Calculated properties

low-density amorphous InGaZnO4 (5.53 g/cm³), Ga atom (neighbours O at 1.84, 1.87, 1.88 and 1.92 Å; nearest metal Ga at 2.82 Å; 2.29 Å from the defect) at an O vacancy (charge +2; the missing O was bonded to 1 Ga and 3 Zn; nearest metals Ga at 2.3 Å, Zn at 2.6 Å, Zn at 3.1 Å, Zn at 3.5 Å and Ga at 3.6 Å) by HSE06 on r2SCAN geometries (remark: such values missed their lab check; a learned potential made the glass) -> quadrupole coupling C_Q of ⁷¹Ga 35.0 MHz, field-gradient asymmetry η 0.35